Computed values

| Compound | Symmetry | System | Theory | E_vac − E_CBM [eV] |
|---|---|---|---|---|
| AlScYN₃ | P3m1 | (11-20) face, 4.8 Å thick layer | HSE06 | 2.40 |